{"compound": "CaLaAuIn", "space_group": "F-43m", "method": "DFT-r2SCAN", "E_form [eV per atom]": -0.7}
{"compound": "Al2NiTa", "space_group": "P4/mmm, No. 123", "method": "DFT-PBEsol", "E_form [eV per atom]": -0.5}